DFT results

a (213̄4)-oriented Sc₆VO₁₂ surface (space group No. 148) (ScO₃ termination above Sc₄VO₆) was studied in DFT (r2SCAN), where its vacuum work function equals 5.96 eV.
The (001) surface of La2Pd3AlSi4 (space group P-4m2) (ending in La over Si) was studied in DFT (r2SCAN), where its vacuum work function equals 2.40 eV.
a (011̄8)-oriented Sn₃Se₄ surface (space group No. 166) (a half layer of SnSe₂ termination above Se) was studied in r2SCAN+rVV10, where its vacuum work function equals 4.76 eV.
Within DFT (r2SCAN), a (100)-oriented Sc₃InS surface (space group No. 62) (Sc termination above In) is found to have a vacuum work function of 3.48 eV.
Within DFT (r2SCAN), a (100)-oriented Mn₃Pt surface (space group No. 115) (MnPt termination above 2 Mn) is found to have a vacuum work function of 4.08 eV.
Within DFT (r2SCAN), a (101̄1)-oriented Fe₃Al₁₃ surface (space group No. 161) (3 Al termination above Fe) is found to have a vacuum work function of 4.35 eV.
a (310)-oriented TiW₃N₄ surface (space group No. 221) (W₂N₂ termination above TiWN₂) was studied in DFT (r2SCAN), where its vacuum work function equals 4.30 eV.
a (100)-oriented D03 Ta₃W surface (space group No. 225) (TaW termination above 2 Ta) was studied in DFT (r2SCAN), where its vacuum work function equals 3.79 eV.
Within DFT (r2SCAN), a (001)-oriented CrPd₅As surface (space group No. 123) (a half layer of As termination above 2 Pd) is found to have a vacuum work function of 5.04 eV.
A (100) slab of Mo₃P (trimolybdenum phosphide) (space group No. 121) (Mo termination above P (out of Mo₂P), 2 Mo (out of Mo₂P) and 2 Mo) was studied in DFT (r2SCAN), where its vacuum work function equals 3.72 eV.
Within DFT (r2SCAN), the (0001) surface of BaPt2O6 (space group P-31m) (ending in half a plane of Ba over 3 O) is found to have a vacuum work function of 3.23 eV.
a (0001)-oriented DyAgPb surface (space group No. 186) (Ag termination above Pb) was studied in DFT (r2SCAN), where its vacuum work function equals 4.73 eV.
Within DFT (r2SCAN), the (001) surface of Hf2MnZn (space group P4/mmm) (ending in Hf over Mn) is found to have a vacuum work function of 3.61 eV.
a (100)-oriented UCoGa₅ surface (space group No. 123) (UCoGa₂ termination above 3 Ga) was studied in DFT (r2SCAN), where its vacuum work function equals 3.84 eV.
a (010)-oriented CaNiGa₄ surface (space group No. 63) (2 Ga termination above Ga) was studied in DFT (r2SCAN), where its vacuum work function equals 4.16 eV.
a (010)-oriented BaCuSn₂ surface (space group No. 63) (Ba termination above Sn) was studied in DFT (r2SCAN), where its vacuum work function equals 1.77 eV.
Within DFT (r2SCAN), the (10-10) surface of PdTe (space group R3m) (ending in Te (out of 3 Te) over 2 Pd) is found to have a vacuum work function of 4.87 eV.
a (101̄1)-oriented Sc₄PtAg₂In surface (space group No. 166) (In termination above Sc) was studied in DFT (r2SCAN), where its vacuum work function equals 4.01 eV.
a (111)-oriented L12 Fe₃Pt surface (space group No. 221) (Fe₃Pt termination above Fe₃Pt) was studied in DFT (r2SCAN), where its vacuum work function equals 4.87 eV.
Within DFT (r2SCAN), a (001)-oriented La₅Ir₂ surface (space group No. 15) (LaIr termination above La) is found to have a vacuum work function of 2.91 eV.
Within DFT (r2SCAN), a (110)-oriented SrPdGa₃ surface (space group No. 63) (Ga termination above 2 Ga) is found to have a vacuum work function of 3.87 eV.
The (0001) surface of Ga2Hf5N3 (space group R-3m) (ending in Ga over Hf and N) was studied in DFT (r2SCAN), where its vacuum work function equals 4.30 eV.
Within DFT (r2SCAN), a (110)-oriented YNiB₄ surface (space group No. 139) (Ni termination above B) is found to have a vacuum work function of 4.57 eV.
Within DFT (r2SCAN), a (101̄4)-oriented LaNiO₃ surface (space group No. 167) (O termination above LaNiO) is found to have a vacuum work function of 5.64 eV.
a (0001)-oriented NbMnGe surface (space group No. 189) (Nb₃Ge termination above Mn₃Ge₂) was studied in DFT (r2SCAN), where its vacuum work function equals 3.85 eV.
Within DFT (r2SCAN), a (011)-oriented Ho₆Co₂Al surface (space group No. 71) (Ho termination above Ho₂Co) is found to have a vacuum work function of 3.03 eV.
a (021)-oriented Sc₉Te₂ surface (space group No. 36) (Sc termination above Sc and 3 Sc) was studied in DFT (r2SCAN), where its vacuum work function equals 3.25 eV.
Within DFT (r2SCAN), a (0001)-oriented La₂Zn₆Ge₃ surface (space group No. 189) (La₂Zn₃ termination above Zn₃Ge₃) is found to have a vacuum work function of 3.30 eV.
Within DFT (r2SCAN), a (101)-oriented U₄Al₇Si₅ surface (space group No. 139) (a half layer of Al₂Si₂ termination above U₂Al) is found to have a vacuum work function of 3.85 eV.
Within DFT (r2SCAN), a (111)-oriented Li₂AuGe surface (space group No. 216) (Li termination above Au) is found to have a vacuum work function of 2.78 eV.
Within r2SCAN+rVV10, a (001)-oriented Y₄InS₂ surface (space group No. 63) (Y termination above S, Y and S) is found to have a vacuum work function of 2.94 eV.
Within DFT (r2SCAN), a (011)-oriented BaNi₂Al₅ surface (space group No. 71) (a half layer of Ba termination above Al) is found to have a vacuum work function of 2.33 eV.